Crystal & Space group & Method & Largest spin moment within a sphere [μB] \\
\hline
Sc3CoCu2 & Cmmm & r²SCAN & 1.33 \\